formula; space group; case; theory; remark; result
MnScO3; P2_1/c; N_O defect (site 1 of 3), 1 in 24; rev-vdW-DF2+U; not the ground state; "total magnetic moment per cell 31 μB; largest local magnetic moment (spin contribution) 3.848 μB"
RhKRb2Cl6; P-3m1; H_i× defect, 30-atom cell; DFT-PBEsol; -; "total magnetic moment per cell 1 μB; largest local magnetic moment (spin contribution) 0.639 μB"
Ga6In2AsSe7; P1; middle pair; r²SCAN+D3(BJ); -; "total magnetic moment per cell 0.000 μB; largest local magnetic moment (spin contribution) 0.000 μB"
AlRuBa2O6; R-3m; Ru_Al× defect (site 2 of 2), 40-atom cell; DFT-PBEsol; not the ground state; "total magnetic moment per cell 6.92 μB; largest local magnetic moment (spin contribution) 1.396 μB"
Rh14FeMo; P4/mmm; Fe_Rh× defect (site 4 of 5), 32-atom cell; optPBE-vdW; doubtful; total magnetic moment per cell 8.117 μB
Hf3TiS8; R-3m; Nb substituting for Hf, 1 in 12; r²SCAN+D3(BJ); doubtful; "total magnetic moment per cell 0.482 μB; largest local magnetic moment (spin contribution) 0.127 μB"
ZnCdGeO4; Cm; N_O defect (site 4 of 8), 6.25% N; r²SCAN+rVV10; -; "total magnetic moment per cell 1 μB; largest local magnetic moment (spin contribution) 0.565 μB"
ZrTiSnS6; P3m1; Ta substituting for Ti, 1 in 4; r²SCAN+rVV10; doubtful; total magnetic moment per cell 1 μB
In3GaP2As2; P-4m2; neutral Ga-on-As antisite (site 3 of 3), 32-atom cell; DFT-PBEsol; doubtful; "total magnetic moment per cell 0.455 μB; largest local magnetic moment (spin contribution) 0.076 μB"
Ir3Fe; Pm-3m; Pt_Ir defect, 8.33% Pt; DFT-PBEsol; doubtful; "total magnetic moment per cell 11.9 μB; largest local magnetic moment (spin contribution) 2.658 μB"
Mn2SCl2; C2/m; S_Mn× defect, 30-atom cell; DFT-r2SCAN; -; "total magnetic moment per cell 5 μB; largest local magnetic moment (spin contribution) 4.437 μB"
zinc-blende GaAs; F-43m; Ti_Ga defect, 1 in 16; DFT (LDA); -; "total magnetic moment per cell 0.926 μB; largest local magnetic moment (spin contribution) 0.603 μB"
Li2CaHfF8; I-4; O substituting for F (next to 1 Hf and 1 Li), 1 in 32; r²SCAN+rVV10; -; "total magnetic moment per cell 1 μB; largest local magnetic moment (spin contribution) 0.823 μB"
thortveitite-type Ca2As2O7; -; Ge_As defect, 1 in 6; DFT-r2SCAN; -; "total magnetic moment per cell 1 μB; largest local magnetic moment (spin contribution) 0.657 μB"
HfS3; P2_1/m; Lu_Hf defect, 1 in 8; vdW-DF-cx; doubtful; "total magnetic moment per cell 0.167 μB; largest local magnetic moment (spin contribution) 0.020 μB"
Al2MgO4 spinel; Fd-3m; Cu_Al defect, 1 in 16; DFT-r2SCAN; -; "total magnetic moment per cell 1.999 μB; largest local magnetic moment (spin contribution) 0.956 μB"